DFT results

crystal  symmetry  system  method  remark  substitution energy E<sub>sub</sub> [eV]
zincblende GaBi  F-43m  germanium-on-gallium substitution (GeGa), site fraction 1/16  MACE-MPA-0 (machine-learned potential)  -  0.5
TaNbAl6  C2/m  Sn substituting for Al (next to 8 Al, 3 Nb and 1 Ta), 1 in 18  r2SCAN meta-GGA  doubtful: it includes the strain energy of another functional's geometry  1.3
Al2 As5 Ga4 Sb1  Pm  bismuth-on-antimony substitution (BiSb), site fraction 1/4  DFT (PBEsol)  -  0.6
Al5 Zn2  C2/m  gallium-on-zinc substitution (GaZn), biaxial ε<sub>∥</sub> = +1.5% in (001) ({311} in cubic indices), 1/10 substitution  DFT (PBE)  -  0.0
Mo3 Si3 W2  C2/c  aluminum-on-silicon substitution (AlSi) (next to 4 Mo, 2 Si and 4 W), site fraction 1/12  MACE-MPA-0 (machine-learned potential)  -  0.5
beta-SiC  -  antimony-on-silicon substitution (SbSi), site fraction 1/27  MACE-MPA-0 (machine-learned potential)  -  3.7
Al3 Cu1 Ni1 Pt1  R3m  zinc-on-aluminum substitution (ZnAl) (next to 3 Al, 3 Cu, 3 Ni and 1 Pt), site fraction 1/12  DFT (PBEsol)  -  0.7
ordered Mg<sub>0.5</sub>Cd<sub>0.5</sub>S  P3m1  phosphorus-on-sulfur substitution (PS) (next to 1 Cd and 3 Mg), site fraction 1/18  DFT (PBEsol)  -  3.3
cubic CaF<sub>2</sub>  -  sulfur-on-fluorine substitution (SF), site fraction 1/32  SevenNet-l3i5 (machine-learned potential)  -  6.4
SnSiGe2  Pm  Al substituting for Si (site 1 of 3), 1 in 6  DFT (PBE)  -  0.0
C2 Hf1 Si1  R3m  boron-on-silicon substitution (BSi), site fraction 1/7  r2SCAN meta-GGA  -  3.7
CoS2  Pa-3  Cl substituting for S, 1 in 16  DFT (PBEsol)  -  0.7
CdIn2O4  I41/amd  Al substituting for In, 1 in 8  DFT (PBEsol)  doubtful: it includes the strain energy of another functional's geometry  -3.1
Lu1 Nb1 Se4  P-6m2  tantalum-on-niobium substitution (TaNb), biaxial ε<sub>∥</sub> = -1% on (0001), doping level 1/4  MACE-MPA-0 (machine-learned potential)  doubtful: it includes the strain energy of another functional's geometry  0.0
Mo1 N2 Zr1  P-6m2  oxygen-on-nitrogen substitution (ON), site fraction 1/18  DFT (PBE)  doubtful: it includes the strain energy of another functional's geometry  -1.2
Co1 Fe1  R-3m  zinc-on-iron substitution (ZnFe), site fraction 1/16  DFT (PBE)  -  -0.2